{"formula": "sodium silver fluoride (Na₂AgF₄)", "sg": "P2₁/c", "xc": "HSE06 hybrid DFT", "calculated band gap [eV]": 3.07}